{"compound": "Al2O3 (aluminium oxide)", "space_group": "P6_3/mmc", "system": "V_Al[0] defect (6-fold site), 40-site supercell, μ_Al at the Al-rich limit", "method": "DFT (r2SCAN)", "E_f [eV]": 12.0}
{"compound": "In7AlAs8", "space_group": "Pmm2", "system": "V_In[0] defect (site 4 of 5), 32 atoms per supercell", "method": "hybrid DFT (HSE06)", "theoretical largest gap near EF [eV]": 0.458, "theoretical energy of the lowest unoccupied state relative to the highest occupied state [eV]": 0.000}
{"compound": "Na2MgSnSe4(100) slab", "space_group": "I-4", "system": "13.8 Å thick layer", "method": "PET-OMAD-S (machine-learned potential)", "remark": "doubtful: the cells may differ in a second way, such as a distortion that only some of them made, so their differences needn't come from the stated change", "surface energy [J/m²]": 0.3}
{"compound": "EuMoO4Cl", "space_group": "C2/m", "system": "V_O[0] defect (site 3 of 3), 28 atoms per supercell", "method": "hybrid DFT (HSE06)", "theoretical energy of the lowest unoccupied state relative to the highest occupied state [eV]": 0.143, "net spin magnetisation per cell [μB]": 26, "maximum local spin moment [μB]": 6.458}
{"compound": "RbCuH2", "space_group": "Fd-3m", "method": "DFT (LDA)", "hole effective mass (harmonic mean over directions) [m_0]": 0.693, "modulus of rigidity (Hill average) [GPa]": 29.89, "Young's modulus (Voigt–Reuss–Hill average) [GPa]": 74.35, "maximum zone-centre vibrational frequency of the computational cell [1/cm]": 1838, "VRH Poisson's ratio": 0.244, "isotropic aggregate VP [km s⁻¹]": 4.352}
{"compound": "Zn4SSe3", "space_group": "I-42m", "system": "V_Se[0] defect (site 1 of 2), 32 atoms per supercell", "method": "hybrid DFT (HSE06)", "theoretical largest gap near EF [eV]": 2.413, "theoretical energy of the lowest unoccupied state relative to the highest occupied state [eV]": 2.413}
{"compound": "Ga3Al5N7P", "space_group": "P3m1", "system": "Cd_Al defect (site 1 of 5), sublattice concentration 1/15", "method": "HSE03", "theoretical energy of the lowest unoccupied state relative to the highest occupied state [eV]": 0.000}
{"compound": "LiFePb2O6", "space_group": "C2/c", "system": "(010) surface, 7.9 Å film", "method": "PET-OMat-S (machine-learned potential)", "remark": "not the ground state", "surface energy [J/m²]": 0.7}